| Compound | Symmetry | Case | Functional | Remark | Ionization potential [eV] |
|---|---|---|---|---|---|
| Mn2CoO6 | C2/m | sheet, 1 layer | HSE06+D3(BJ) | not the ground state | 9.65 |
| HfTe2 | R-3m | sheet, 1 layer | HSE12 | - | 5.00 |
| orthorhombic Ag1 Cl3 Na2(100) slab | Immm | 7.9 Å thick film | PBEsol | - | 5.38 |
| rhombohedral Cd1 Mg1 Te2(11-20) slab | R3m | 4.6 Å thick film | r2SCAN | - | 5.89 |
| trigonal Ba1 Bi1 O6 Rh1(11-20) slab | P312 | 10.8 Å thick film | LDA | - | 6.02 |
| Sc4C2SSe | P-6m2 | (11-20) surface, 3.4 Å film | LDA | - | 4.66 |
| rhombohedral Rb1 Sc1 Te2(11-20) slab | R-3m | 6.4 Å thick film | PBEsol | - | 4.05 |
| trigonal Mg1 S2 Zn1(11-20) slab | P3m1 | 5.8 Å thick film | HSE12 | - | 7.11 |
| rhombohedral Cd5 S4 Se1(11-20) slab | R-3m | 7.7 Å thick film | TM | - | 5.20 |
| monoclinic Ge1 I4 Pb1 | C2/m | sheet, 4L | TM | - | 6.03 |
| monoclinic Al1 O3 V1(100) slab | P2₁/m | 4.9 Å thick film | HSE06 | not the ground state | 5.89 |
| trigonal Be1 Cd1 S1 Se1(11-20) slab | P3m1 | 9.5 Å thick film | r2SCAN+rVV10 | - | 5.64 |